First-principles data

| crystal | space group | system | functional | remark | result |
|---|---|---|---|---|---|
| adjacent top–bottom S vacancy pair in free-standing monolayer 1T-SnS2 | - | - | rev-vdW-DF2 | depends on the cell's size; not checked against measurements | E_bind (positive if bound) for neutral pair from neutral constituents 1.17 eV |
| W at the Se position paired with a vacancy of Se across the layer in a free-standing 2H-WSe2 monolayer | - | - | rev-vdW-DF2 | not checked against measurements | E_bind (positive if bound) for neutral pair from neutral constituents 0.86 eV |
| Al3Ni2 | P-3m1 | V_NiV_Al | RPBE | not checked against measurements | E_bind (positive if bound) for Al vacancy and Ni vacancy 0.51 eV |
| Hf_Mo with adjacent adsorbed H in monolayer 2H-MoS2 without substrate | - | - | r2SCAN+rVV10 | the same atoms are lower as another defect; not checked against measurements | E_bind (positive if bound) for neutral pair from neutral constituents 1.41 eV |
| (Zr_MoV_Se) pair in suspended monolayer 2H-MoSe2 | - | - | rev-vdW-DF2 | not checked against measurements | E_bind (positive if bound) for neutral pair from neutral constituents 0.25 eV |
| palladium monosilicide (PdSi) | Pnma | Si–vacancy pair on the Pd sublattice | RPBE | not checked against measurements | E_bind (positive if bound) for Pd vacancy and Si on Pd's site 0.16 eV |
| vacancy of Te beside a vacancy of Te across the layer in free-standing monolayer 2H-WTe2 | - | - | hybrid DFT (HSE06) | not checked against measurements | E_bind (positive if bound) for neutral pair from neutral constituents 1.04 eV |
| a vacancy of Se beside a vacancy of Se across the layer in free-standing monolayer GeSe (puckered) | - | - | r2SCAN+rVV10 | the same atoms are lower as another defect; not checked against measurements | E_bind (positive if bound) for neutral pair from neutral constituents 0.53 eV |
| Co_W with adjacent adsorbed H in monolayer 2H-WS2 without substrate | - | - | rev-vdW-DF2 | not checked against measurements | E_bind (positive if bound) for neutral pair from neutral constituents 2.34 eV |
| Rh | Fm-3m | Rh divacancy | RPBE | not checked against measurements | E_bind (positive if bound) for 2 × Rh vacancy 0.04 eV |
| C_B–H_ad complex in free-standing monolayer h-BN | - | - | r2SCAN+rVV10 | not checked against measurements | E_bind (positive if bound) for neutral pair from neutral constituents 3.51 eV |
| LiAl3 | Pm-3m | Li–vacancy pair on the Al sublattice | DFT-PBEsol | not checked against measurements | E_bind (positive if bound) for Al vacancy and Li on Al's site 0.07 eV |
| lithium aluminide (LiAl) | Fd-3m | Al(i) | RPBE | not checked against measurements; its lowest form is Al on Li's site plus Li interstitial | E_bind (positive if bound) for Al on Li's site and Li interstitial 0.12 eV |
| a vacancy of S beside a vacancy of S in the same plane in free-standing monolayer 1T-ZrS2 | - | - | rev-vdW-DF2 | depends on the cell's size; not checked against measurements | E_bind (positive if bound) for neutral pair from neutral constituents -0.18 eV |
| lutetium monosilicide (LuSi) | Cmcm | Si–vacancy pair on the Lu sublattice | DFT (r2SCAN) | not checked against measurements; its lowest form is 2 × Lu vacancy plus Si interstitial | E_bind (positive if bound) for 2 × Lu vacancy and Si interstitial 2.96 eV |
| Al3Sc | Pm-3m | Al on Sc's site paired with one Sc vacancy | DFT-PBEsol | not checked against measurements | E_bind (positive if bound) for Sc vacancy and Al on Sc's site 0.01 eV |
| Al3Cu2 | P-3m1 | V_CuV_Al | DFT-PBEsol | not checked against measurements; its lowest form is 2 × Cu vacancy plus Cu on Al's site | E_bind (positive if bound) for 2 × Cu vacancy and Cu on Al's site 0.27 eV |
| AlHf | Cmcm | Hf–vacancy pair on the Al sublattice | DFT-PBEsol | not checked against measurements | E_bind (positive if bound) for Al vacancy and Hf on Al's site 0.29 eV |
| a vacancy of Se beside a vacancy of Se across the layer in free-standing monolayer 1T-PtSe2 | - | - | hybrid DFT (HSE06) | depends on the cell's size; not checked against measurements | E_bind (positive if bound) for neutral pair from neutral constituents -0.43 eV |
| Ti on Mo's site beside a vacancy of Te in free-standing monolayer 2H-MoTe2 | - | - | hybrid DFT (HSE06) | not checked against measurements | E_bind (positive if bound) for neutral pair from neutral constituents 0.38 eV |
| MoAl5 | R-3c | Al–vacancy pair on the Mo sublattice | RPBE | not checked against measurements | E_bind (positive if bound) for Mo vacancy and Al on Mo's site 0.09 eV |
| iridium monosilicide (IrSi) | Pnma | Si–vacancy pair on the Ir sublattice | DFT (r2SCAN) | not checked against measurements; the perfect crystal would probably distort at 0 K; the crystal distorts easily, so it may depend on the cell; may not be converged with the cell's size | E_bind (positive if bound) for Ir vacancy and Si on Ir's site 0.08 eV |
| vanadium trialuminide (Al3V) | I4/mmm | complex of one V atom on an Al site and one Al vacancy, D022 structure | DFT-PBEsol | not checked against measurements; uses lower magnetic states in which it wasn't relaxed | E_bind (positive if bound) for Al vacancy and V on Al's site 0.28 eV |
| RuSi | Pm-3m | Ru-Si divacancy | RPBE | not checked against measurements | E_bind (positive if bound) for Si vacancy and Ru vacancy -0.19 eV |
| AlMo3 | Pm-3n | V_MoV_Al | DFT (r2SCAN) | not checked against measurements | E_bind (positive if bound) for Al vacancy and Mo vacancy -0.05 eV |
| TiAl2 | Cmmm | V_AlV_Ti, with the a axis shorter than b | DFT (r2SCAN) | not checked against measurements; uses lower magnetic states in which it wasn't relaxed | E_bind (positive if bound) for Al vacancy and Ti vacancy 0.14 eV |
| zirconium disilicide (ZrSi2) | Cmcm | Si–vacancy pair on the Zr sublattice | RPBE | not checked against measurements | E_bind (positive if bound) for Zr vacancy and Si on Zr's site 0.02 eV |